Calculated properties

TiBeSi [P63/mmc], compare: structure by BEEF-vdW against the same structure => E − E_ref in BEEF-vdW (ref: lower-energy structure in the trial report) 35 meV per atom